Calculated properties

[r2SCAN] yttrium indium oxide (Y3InO6) in Ia-3: volume = 14.5 Å³/atom
[r2SCAN] LiTaNb2 intermetallic in Cmmm: magnetic moment = 0.00 μB/atom
[a fit to the RPA's screening (on r2SCAN's bands)] yttrium indium oxide (YInO3) in R-3: inverse range of the screening = 1.42 Å⁻¹
[r2SCAN+rVV10] HoAu3Al7 intermetallic in R-3c: density = 8.10 g/cm³, energy above competing phases = -12 meV/atom, states at Fermi level = 0.18 per eV per atom